Compound; Case; Theory; Remark; Specific resistance added to the clean boundary's [fΩ m²]; Specific resistance [fΩ m²]; Mean electron reflection probability [%]; Landauer conductance per area [×10¹⁵ S/m²]
Mg at the Σ7 (321)[-111] symmetric tilt grain boundary in bcc Mo; substituting for Mo, 5.38 solute atoms per nm²; r2SCAN + Landauer transport; "this method missed its lab check on pure metals' clean boundaries; the solute changed the boundary's structure; may not be converged"; 0.291; 1.06; 55.8; 0.5270
B-decorated Σ13 [001](320) symmetrical tilt boundary in fcc copper; interstitial, 1.45 solute atoms per nm²; PBEsol + Landauer transport; "the same calculation in r2SCAN missed its lab check on pure metals' clean boundaries; may not be converged"; 0.057; 0.173; 16.8; 0.9707
Sn at the Σ3 (112)[1-10] symmetric tilt grain boundary (coherent twin) in bcc W; substituting for W, 1.36 solute atoms per nm²; r2SCAN + Landauer transport; "this method missed its lab check on pure metals' clean boundaries; the functionals differ widely on the added resistance; may not be converged"; 0.252; 1.25; 51.1; 0.4099
Mn-for-Si substitution at the (101) twin boundary of MnP-structure NiSi; 1.98 solute atoms per nm²; r2SCAN + Landauer transport; "this method missed its lab check on pure metals' clean boundaries; a lower structure may exist; what a magnetic solute adds depends strongly on the functional; may not be converged"; 0.79; 2.46; 60.6; 0.2463
Ni dopant at a twin boundary on the (21-31) plane of hcp ruthenium; substituting for Ru, 1.07 solute atoms per nm²; LAK + Landauer transport; "the same calculation in r2SCAN missed its lab check on pure metals' clean boundaries; may not be converged"; 0.020; 0.799; 54.8; 0.6867
W at the Σ3 (111)[1-10] symmetric tilt grain boundary (coherent twin) in fcc Ir; substituting for Ir, 3.12 solute atoms per nm²; PBEsol+SOC + Landauer transport; "the same calculation in r2SCAN missed its lab check on pure metals' clean boundaries; may not be converged"; 0.186; 0.323; 36.9; 1.142